Simulation summary

Within rev-vdW-DF2, the reaction Si3H8* → SiH3SiH2* + SiH3* on Ru/Si-terminated CsCl-type RuSi(110) precovered with 3.1 PF3 per nm² (0.97 nm² cell) (remark: not checked against measurements; an adsorbate has partly split; it may split as it lands) is found to have a ΔE of reaction with adsorbates at infinite separation of -1.08 eV.